| compound | space group | case | method | remark | result |
|---|---|---|---|---|---|
| bare Re(0001) substrate | - | ordered monolayer of the amine C8H19N (R-NH2 → RNH2*, R = octyl), 4.36 molecules/nm², 2 per cell | r²SCAN+rVV10 on rev-vdW-DF2 geometries | not checked against measurements | ΔE_rxn per molecule (vs uncoated surface + gas, negative if favourable) -1.64 eV; substrate work function before coating 5.17 eV |
| bare, distorted (100) surface of cubic TaN | - | surface Ta atom (bonded to 5 N, and to O and C of the adsorbate; 0.6 Å below the adsorbate-free surface's top heavy atom; one of 2 alike) beside intact adsorbed W(CO)6, θ = 0.65 nm⁻² | RPBE ΔSCF on r²SCAN+rVV10 geometries | its lab check passed, but had no case like this; the thin slab distorts; the surface is metastable, as it has a lower form; a lower magnetic state wasn't used; the slab is probably too thin, so it may be 0.4 eV off | tantalum 4f7/2 core-electron binding energy shift (ΔCEBE) from the same level in the substrate 0.05 eV |
| reaction Ir(hfac)(CO)2* → Ir(hfac)(CO)* + CO* on Ir(111) precovered with 4.3 C2H5 per nm² | - | 1.61 nm² cell, hfac: hexafluoroacetylacetonate | rev-vdW-DF2 | this method missed its lab check on clean surfaces' barriers; any barrier to entering the layer is left out | E_TS − E(gas-phase reactant) -1.48 eV |
| interstitial H near the interface of pseudomorphic Si on Si0.75Ge0.25(001) | - | 4.1 Å into the Si0.75Ge0.25 from interface 1, bonded to 2 Si at charge +1, bonded to 1 Si at charge -1 | DFT-HSE06 | one site in one model; this method missed its lab check | isotropic 29Si hyperfine splitting constant of the atom bearing the most spin density, in the 0 charge state -124.2 MHz |
| H-Ge(111) surface with each top Ge atom singly terminated | - | etch step (*Ge)SiH2(OH) → *GeH + SiH(OH)(g) (SiH(OH) leaving), supercell cross-section 1.25 nm² | HSE06-D3(BJ)//r²SCAN+rVV10 with a ωB97M-V cluster correction | r2SCAN+rVV10 missed its lab check on desorption | energy change on reaction to the separated products 2.32 eV |
| amorphous In-Ga mixed oxide with a molar In-to-Ga ratio of 1:2 | - | O atom (bonded to 1 In and 2 Ga at 1.86 to 2.29 Å), defect-free, melt-quenched sample 5 | r²SCAN with semicore states | such values missed their lab check; a learned potential made the glass | ¹⁷O quadrupole coupling constant (C_Q) 6.53 MHz |
| clean RuAl(110) | - | C atom (bonded to O and Co, and to 2 Ru and Al of the surface; one of 2 alike) of intact adsorbed dicobalt hexacarbonyl tert-butylacetylene, θ = 1.00 nm⁻² | RPBE ΔSCF on r²SCAN+rVV10 geometries | not checked against measurements; partly dissociated, with a bond stretched by over 18%; at best metastable, as a reacted form is lower | core-level C 1s binding-energy shift (relative to C bonded to O and Co in gaseous CCTBA, a mean over 6 such atoms, after adding the adsorbate-free surface's work function) -2.97 eV |
| vacant Ge site near the boundary between Al2O3 and a Ge(001) substrate | - | 4-fold Ge-coordinated site in Ge, 4.7 Å away from interface 1, where the upper Ge(001) face meets Al2O3 | TASK | one site in one model; not converged with the cell's size; the same calculation in HSE06 missed its lab check | thermodynamic charge-state transition energy (-2/-3) from the top of the germanium valence band 0.52 eV |
| amorphous In-Ga oxide (In:Ga = 1:1) | - | H atom (neighbours Ga at 1.73 Å (which has 4 O), Ga at 1.75 Å (3 O); nearest O at 2.48 and 2.58 Å) at an O vacancy holding two H (charge +2; as one H on metal and a hydroxyl; the missing O was bonded to 3 Ga; nearest metals Ga at 1.9 Å, Ga at 2.0 Å, Ga at 2.4 Å, In at 3.3 Å and Ga at 3.3 Å) | DFT-r2SCAN | such values missed their lab check, which had only other elements; a learned potential made the glass | ²H NMR quadrupolar coupling parameter C_Q 0.075 MHz; electric field gradient asymmetry parameter 0.17 |
| am-SiO2 with a surface F concentration of 4.1 at./nm² | - | surface O atom (bonded to 2 Si, and to Hf of the adsorbate; 0.5 Å below the adsorbate-free surface's top heavy atom) beside intact adsorbed Hf(NEt2)4, θ = 0.69 nm⁻² | HSE06 ΔSCF on r²SCAN+rVV10 geometries | its lab check passed, but had no case like this; one small patch, and a learned potential made the glass; the surface is metastable, as it has a lower form | O 1s binding energy (referenced to the vacuum level of the adsorbate-free surface, calibrated to one measured line) 538.01 eV; oxygen 1s core-electron binding energy shift (ΔCEBE) from the same level in the substrate -0.79 eV |
| a 2-atom Pt cluster on bare Si(100), with buckled dimers (p(2×2)) | - | lowest form found, including any reaction with the surface | DFT-PBEsol | the same calculation in r2SCAN+rVV10 missed its lab check; an atom lies within the surface; it reacts with the surface, and a lower structure may well be missing | binding energy per atom relative to isolated adatoms (positive = bound) 0.20 eV; excess energy per atom relative to the bulk metal -0.50 eV |
| amorphous In-Zn mixed oxide with a molar In-to-Zn ratio of 1:1 | - | In atom (bonded to 6 O; 3.09 Å from the defect) at interstitial H (charge +1; as a hydroxyl; nearest metals In at 2.6 Å, In at 2.7 Å, In at 2.7 Å, In at 2.8 Å and In at 2.9 Å) | DFT-r2SCAN | not checked against measurements; a learned potential made the glass; without the cell's charged background, about 0.2 eV higher per unit of positive charge; with the core hole its sign may differ | initial-state In 1s core-level binding energy shift relative to the In average in the defect-free film -0.20 eV; In 1s binding energy shift in the initial-state approximation, relative to the same atom without the defect 0.03 eV |
| HfN | Fm-3m | isolated 1.12 nm thick (110) slab, at 300 K, for charge transport in the [1-10] direction in a slab of 7 atomic planes | PBEsol on rescaled r²SCAN geometries | not checked against measurements | width-normalized ballistic conductance 12.3 G₀/nm; specific ballistic conductance G_b/A 0.855 ×10¹⁵ S/m²; Sharvin conductance per unit area relative to the bulk value 0.731; bulk-normalized conductivity (CRTA, same τ as bulk) 0.432; majority-spin ballistic conductance fraction G_maj/(G_maj + G_min) 57 % |
| rutile TiO2 | - | Al(Ti)–F(O) center, defect charge of 0 | DFT-r2SCAN | such values missed their lab check, which had only other elements | initial-state shift in Ti 2p core-electron binding energy (ΔCEBE) from its perfect-crystal value, for a single atom 2.5 Å from the defect center -0.05 eV; initial-state shift in Ti 2p core-electron binding energy (ΔCEBE) from its perfect-crystal value, for a single atom 2.9 Å from the defect center -0.15 eV; initial-state shift in Ti 2p core-electron binding energy (ΔCEBE) from its perfect-crystal value, for a single atom 3.7 Å from the defect center 0.01 eV |
| initially bare TiN(100), then modified (N replaced by 2 O: 5.6 per nm²) | - | recoil ejection of Ti from the surface, kick along the outward normal to the Ti atom, which has 1 Ti-N and 4 Ti-O bonds to the surface and is outermost, 0.71 nm² cell at 0 K, one trajectory after a recoil of 14.67 eV | r²SCAN molecular dynamics | - | E_kin,⊥ of the Ti atom at 79.63 fs 1.64 eV; E_kin,⊥ of the Ti atom at 99.28 fs 1.30 eV; E_kin,⊥ of the Ti atom at 121.73 fs 1.12 eV |
| gas-phase abstraction Co(Me-amd)2 + CH3 → Co(CH3NC(CH3)NCH2)(Me-amd) + CH4 | - | Me-amd: N,N'-dimethylacetamidinate | transition-state theory with Eckart tunneling on ωB97M-V//ωB97X-D3(BJ) | not checked against measurements | common logarithm of the limiting high-pressure reaction probability per collision at 100 °C -12.4; common logarithm of the limiting high-pressure reaction probability per collision at 200 °C -10.9; common logarithm of the limiting high-pressure reaction probability per collision at 300 °C -9.9; common logarithm of the limiting high-pressure reaction probability per collision at 400 °C -9.1 |